formula, system, functional, remark, stiffness matrix element C44 [GPa], stiffness matrix element C55 [GPa], stiffness matrix element C66 [GPa]
"polar orthorhombic (Pca21) ZrO2 with Y on 6.25% of the cation sites and compensating vacancies on 1.56% of the O sites, with the dopants filling adjacent cation planes in turn, normal to the polar phase's c axis", "stress-free, Zr30Y2O63 cell, single domain, axis 1 the long one and 3 along the polarization as counted from fluorite", hybrid DFT (HSE06), not checked against measurements, 76, 66, 100